Simulation summary

[transition-state theory on r²SCAN+rVV10 (no better than guessing on published processes)] bare cubic TaN(100), distorted versus amorphous Si3N4 with 4.3 NH2 and 4.3 NH per nm², initial uptake of tris(acetylacetonato)ruthenium with no inhibitor, precursor gas at 10 Pa (remark: this method missed its lab check on sticking probabilities; first steps on ideal surfaces, not a film's selectivity; one patch of a glass that a learned potential made; the slab has a lower form; this approach missed its lab check on selectivity; uptake on TaN(100) may be too high): log10 of the uptake rate on TaN(100) over that on Si3N4 (150 °C) = 14.2, log10 of the uptake rate on TaN(100) over that on Si3N4 (250 °C) = 13, log10 of the uptake rate on TaN(100) over that on Si3N4 (350 °C) = 12.1